DFT results

[PBEsol ΔSCF on r²SCAN+rVV10 geometries] (101) face of alpha-cristobalite SiO2 carrying 4.9 hydroxyls per square nanometre as single silanols, C atom (in CH3AlCl; bonded to 3 H and Al) of the adsorbed product of the step O-H* + AlMe2Cl → O-AlMeCl* + CH4, surface concentration Γ = 0.61 nm⁻² (remark: not checked against measurements; the product may have lower forms): C 1s binding energy shift relative to C bonded to 3 H and Al in gas-phase AlMe2Cl = -0.64 eV
[r²SCAN ΔSCF on r²SCAN+rVV10 geometries] bare, unpassivated (-111) surface of the monoclinic polymorph of HfO2, C atom (bonded to 3 H and Ga; C-Ga 1.96 Å) of intact adsorbed GaMe3, surface concentration Γ = 0.76 nm⁻² (remark: not checked against measurements): ΔBE(C 1s) vs. C bonded to 3 H and Ga in GaMe3(g) = -1.22 eV, initial-state part of the C 1s shift (relative to C bonded to 3 H and Ga in gaseous GaMe3) = -0.25 eV, final-state (screening) part of the C 1s shift (relative to C bonded to 3 H and Ga in gaseous GaMe3) = -0.97 eV
[r²SCAN ΔSCF on r²SCAN+rVV10 geometries] bare Ru(0001), C atom (bonded to H and 2 O) of intact adsorbed HCOOH, coverage 0.99 per nm² (remark: not checked against measurements; at best metastable, as a reacted form is lower): C 1s binding energy plus the adsorbate-free surface's work function, minus the 1s binding energy of C bonded to H and 2 O in gas-phase HCOOH = -3.25 eV, initial-state part of the C 1s shift (relative to C bonded to H and 2 O in gaseous HCOOH, after adding the adsorbate-free surface's work function) = 1.39 eV, final-state (screening) part of the C 1s shift (relative to C bonded to H and 2 O in gaseous HCOOH, after adding the adsorbate-free surface's work function) = -4.64 eV